LAK on r2SCAN geometries gives InAs (F-43m) with S on 1.56% of the As sites (2.8×10²⁰ cm⁻³) (periodic array of neutral dopants, at the undoped r2SCAN+rVV10 lattice, no spin-orbit coupling) (remark: the same calculation in HSE06 missed its lab check) a calculated change in the band gap (undoped host with as many electrons in jellium) of -0.004 eV.
HSE06 on r2SCAN geometries gives Sb-doped 4H-SiC (P6₃mc, 1.56% of Si sites substituted, 7.6×10²⁰ cm⁻³) (neutral dopant in a periodic supercell, hexagonal site with 4 C neighbors, undoped r2SCAN lattice parameters, 3m site symmetry, without SOC) (remark: this method missed its lab check; another form is close in energy, and other methods may prefer it) a calculated change in the band gap (undoped host with as many electrons in jellium) of -0.026 eV, an optical effective mass (undoped host with as many electrons in jellium) of 0.408 m_e and a unscreened plasma energy (undoped host with as many electrons in jellium) of 1.60 eV.